{"formula": "wurtzite AlN", "sg": "#186", "case": "nitrogen-site vacancy adjacent to silicon incorporated on the aluminum sublattice, charge -1, spin 1/2, about Cs symmetry, nucleus: Al with 4 N at 1.86 to 1.90 Å, 5.24 Å from the atom with the most spin, mean of 2 alike", "xc": "r2SCAN on HSE06 geometries", "²⁷Al nuclear quadrupole coupling constant (NQCC) [MHz]": -2.37, "Voronoi atomic spin population ρ [electrons]": 0.010}
{"formula": "theta-Al₂O₃", "sg": "#12", "case": "aluminum-site vacancy adjacent to nitrogen incorporated on the oxygen sublattice, charge 0, spin 1, on the Al site with 4 O at a mean 1.77 Å and the O site with 3 Al at a mean 1.83 Å, about Cs symmetry, nucleus: Al with 6 O at 1.89 to 1.98 Å, part of the defect, 3.75 Å from the atom with the most spin", "xc": "HSE06 hybrid DFT", "²⁷Al nuclear quadrupole coupling constant (NQCC) [MHz]": 6.99, "η": 0.44, "Voronoi atomic spin population ρ [electrons]": 0.000}